First-principles data

Na₆O₂BrI [#123], +0.5% (100) biaxial strain by DFT-PBE → mean electron mass 0.29 m_e